{"compound": "amorphous Ga-Zn mixed oxide with a molar Ga-to-Zn ratio of 2:1", "system": "Zn atom (bonded to 4 O at 1.91 to 2.04 Å), quenched, defect-free, sample ID 2", "method": "r2SCAN with semicore states", "remark": "such values missed their lab check; a learned potential made the glass", "quadrupole coupling C_Q of ⁶⁷Zn [MHz]": 25.4}
{"compound": "CH3CH2CH2CH* dissociation to CH3CH2CH2C* + H* at the (0001) surface of ruthenium", "method": "harmonic transition-state theory on rev-vdW-DF2", "remark": "this method missed its lab check on barriers", "log10 of the forward rate constant in s⁻¹ (200 °C)": 13.0, "log10 of the forward rate constant in s⁻¹ (300 °C)": 13.1, "log10 of the forward rate constant in s⁻¹ (400 °C)": 13.1, "log10 of the backward rate constant in s⁻¹ (300 °C, per site at unit coverages)": 6.0}
{"compound": "WSi2 (tungsten silicide)", "space_group": "#139", "system": "free-standing 0.68 nm thick (110) film, slab of 3 atomic layers, ordered N adlayer (5.6 atoms/nm²) on the top surface, 300 K, transport along [1-10]", "method": "r2SCAN", "remark": "not checked against measurements", "ballistic conductance per width [G₀/nm]": 5.85, "ballistic conductance per cross-sectional area [×10¹⁵ S/m²]": 0.665, "ratio to the bulk's ballistic conductance per area": 5.07, "ratio to the bulk's conductivity (at the same constant relaxation time)": 2.29, "ratio to the clean film's ballistic conductance (along the same crystal direction)": 0.836}
{"compound": "hydroxylated monoclinic HfO2(-111), with 2.3 terminal OH and 2.3 bridging OH per nm²", "system": "F atom (in F5W; bonded to W, and to Hf of the surface; F-W 2.11 Å, F-surface Hf 2.09 Å) of the adsorbed product of the step O-H* + WF6 → O-WF5* + HF, coverage 0.76 per nm²", "method": "r2SCAN ΔSCF on r2SCAN+rVV10 geometries", "remark": "its lab check passed, but had no case like this; the product may have lower forms", "core-level F 1s binding energy (from the vacuum level of the adsorbate-free surface, calibrated to one measured line) [eV]": 690.30}
{"compound": "In3AlAs4", "space_group": "P-43m", "system": "interstitial O, an ordered alloy, with the pure elements as reservoirs", "method": "rev-vdW-DF2 with HSE06 band edges", "remark": "a lower state may be missing; not checked against measurements", "formation energy with Fermi level in mid gap [eV]": -1.78, "most stable charge with Fermi level in mid gap [e]": 0.00}
{"compound": "amorphous indium gallium zinc oxide with an atomic ratio of In:Ga:Zn = 10:1:1", "system": "O atom (bonded to 3 In and 1 Zn; 2.90 Å from the defect) at interstitial H (charge +1; as a hydroxyl; nearest metals In at 2.5 Å, In at 2.6 Å, Zn at 2.8 Å, In at 3.1 Å and Ga at 3.3 Å)", "method": "HSE06 on r2SCAN geometries", "remark": "such values missed their lab check; a learned potential made the glass", "quadrupole coupling C_Q of ¹⁷O [MHz]": 2.49}
{"compound": "gaseous ZrClI⁺", "system": "doublet, cation of: chloroiodozirconium", "method": "ωB97X-D3(BJ)", "Hirshfeld charge on the Zr atom [e]": 0.94, "Hirshfeld charge on the Cl atom [e]": -0.04, "Hirshfeld charge on the I atom [e]": 0.10, "Hirshfeld spin population on the Zr atom": 0.99, "Hirshfeld spin population on the Cl atom": 0.01, "Hirshfeld spin population on the I atom": 0.00}
{"compound": "gas-phase reaction [SnBr2]2 → 2 SnBr2", "method": "a collision-limit estimate on CCSD(T)//PBE0-D3(BJ)", "remark": "not checked against measurements", "log10 of an upper bound on the high-pressure rate constant in s⁻¹ (200 °C)": 7.1, "log10 of an upper bound on the high-pressure rate constant in s⁻¹ (300 °C)": 9.1, "log10 of an upper bound on the high-pressure rate constant in s⁻¹ (400 °C)": 10.6}
{"compound": "clean (0001) surface of cobalt", "system": "surface Co atom (bonded to 9 Co, and to O of the adsorbate; 0.2 Å above the adsorbate-free surface's top heavy atom) beside intact adsorbed HCOOH, areal coverage of 1.19 per square nanometer", "method": "r2SCAN ΔSCF on r2SCAN+rVV10 geometries", "remark": "about the mean of a spin-split line", "core-level Co 2p3/2 binding-energy shift (relative to the substrate's own line) [eV]": -0.13, "initial-state part of the Co 2p3/2 shift (relative to the substrate's own line) [eV]": -0.17, "final-state (screening) part of the Co 2p3/2 shift (relative to the substrate's own line) [eV]": 0.04}
{"compound": "amorphous InGaZnO4 (cooled at 270 K/ps)", "system": "O atom (bonded to 3 In; 3.84 Å from the defect) at interstitial H (charge +1; as a hydroxyl; nearest metals Ga at 2.3 Å, In at 2.5 Å, Ga at 2.5 Å, Zn at 2.6 Å and Ga at 2.7 Å)", "method": "r2SCAN", "remark": "such values missed their lab check; a learned potential made the glass", "quadrupole coupling C_Q of ¹⁷O [MHz]": 4.38, "field-gradient asymmetry η": 0.14}
{"compound": "Si (elemental silicon)", "system": "substitutional Zr impurity, most stable geometry for each charge state", "method": "HSE06", "change in formation energy at a hydrostatic volume change of -1.5% (charge 0) [meV]": 53, "change in formation energy at a hydrostatic volume change of +1.5% (charge 0) [meV]": -61, "change in formation energy at -2% biaxial strain in the (001) plane in the most favourable orientation (charge 0) [meV]": 49, "change in formation energy at +2% biaxial strain in the (001) plane in the most favourable orientation (charge 0) [meV]": -139, "change in formation energy at -1% strain under uniaxial stress along [110] in the most favourable orientation (charge 0) [meV]": -46, "change in formation energy at +1% strain under uniaxial stress along [110] in the most favourable orientation (charge 0) [meV]": -87}
{"compound": "a-SiO2 with OH coverage of 4.1 nm⁻²", "system": "Si atom (in SiH2; bonded to 2 H, and to O and Si of the surface) of reacted SiH2 (inserted into a surface Si-O bond), areal coverage of 0.69 per square nanometer", "method": "r2SCAN ΔSCF on r2SCAN+rVV10 geometries", "remark": "not checked against measurements; one small patch, and a learned potential made the glass; the surface is metastable, as it has a lower form; other products may be lower", "core-level Si 2p3/2 binding-energy shift (relative to Si bonded to 2 H in gaseous SiH2) [eV]": -1.22, "initial-state part of the Si 2p3/2 shift (relative to Si bonded to 2 H in gaseous SiH2) [eV]": 0.55, "final-state (screening) part of the Si 2p3/2 shift (relative to Si bonded to 2 H in gaseous SiH2) [eV]": -1.77}
{"compound": "bare GaAs(110) surface", "system": "reaction Hf(NMe2)4 → Hf(NMe2)3* + NMe2* (dissociative adsorption), surface supercell of 1.35 nm²", "method": "RPBE//r2SCAN+rVV10", "remark": "r2SCAN+rVV10 missed its lab check on barriers; the saddle may be that of another motion", "activation barrier (from the adsorbed state) [eV]": 0.18, "transition-state energy (relative to the separated reactants) [eV]": 1.05, "reverse barrier [eV]": 0.11, "overall barrier (largest rise from any state to a later one) [eV]": 1.05}
{"compound": "amorphous In-Zn mixed oxide with a molar In-to-Zn ratio of 1:1", "system": "O atom (bonded to 3 In and 1 Zn; 3.34 Å from the defect) at an O vacancy holding one H (charge +1; as H on metal; the missing O was bonded to 1 In and 3 Zn; nearest metals Zn at 1.7 Å, In at 2.2 Å, Zn at 2.4 Å, Zn at 2.5 Å and In at 3.3 Å)", "method": "r2SCAN", "remark": "such values missed their lab check; a learned potential made the glass", "quadrupole coupling C_Q of ¹⁷O [MHz]": -2.64, "field-gradient asymmetry η": 0.53}
{"compound": "rutile TiO2 with 2 Al for Ti and 1 O vacancy in 8 formula units", "system": "lowest arrangement found, (101) film at +1% biaxial strain, space group P1, the ideal rutile cell's axes, single domain at 0 K and fixed strain", "method": "r2SCAN+rVV10 with PBEsol's Born charges and ε∞", "remark": "this method missed its lab check; r2SCAN+rVV10 missed a lab check of how strain shifts anatase's soft mode; undoped rutile TiO2 comes out much too soft", "polarization induced by 1 MV/cm (normal to the film, in the softer sense) [μC/cm²]": 5.29, "energy density stored at 1 MV/cm (normal to the film, in the softer sense) [J/cm³]": 2.62}
{"compound": "F-covered Mo(110) at a coverage of 14.3 F atoms/nm², starting from the clean surface", "system": "reaction 1/2 F2(g) → F(surface), cell area 0.84 nm²", "method": "r2SCAN+rVV10", "remark": "this method missed its lab check", "mean reaction energy (from zero up to this coverage) [eV]": -4.28, "mean reaction energy (from 10.7 per nm² up to this coverage) [eV]": -4.18}